Computed values

At the PBEsol ΔSCF on r2SCAN+rVV10 geometries level, a Si atom (in CH3ClSi; bonded to C and Cl, and to O and Ru of the surface) of reacted SiMeCl3 (split into CH3ClSi (on O and Ru) and 2 × Cl (on Ru)) on Ru(0001), with a quarter layer of O in hcp hollows (2×2) (coverage 0.99 per nm²) (remark: its lab check passed, but had no case like this; other products may be lower) shows a Si 2p3/2 core-level binding energy relative to E$_{F}$ (calibrated against one experimental peak) of 100.35 eV.